{"formula": "AgHf12C8S8", "sg": "R-3m", "xc": "DFT-r2SCAN", "density [g/cm³]": 9.07, "cohesive energy [eV/atom]": 6.93, "states at Fermi level [per eV per atom]": 0.124}
{"formula": "PbGeO4", "sg": "I41/a", "xc": "DFT-r2SCAN", "density [g/cm³]": 8.42, "energy above competing phases [meV/atom]": 79, "cohesive energy [eV/atom]": 4.34}
{"formula": "ZnCrO4", "sg": "Cmcm", "xc": "r2SCAN+rVV10", "density [g/cm³]": 4.29, "energy above competing phases [meV/atom]": -58, "cohesive energy [eV/atom]": 4.61}
{"formula": "Ba2CaH6", "sg": "Cmce", "xc": "r2SCAN+rVV10", "density [g/cm³]": 3.18, "energy above competing phases [meV/atom]": 92, "cohesive energy [eV/atom]": 2.88}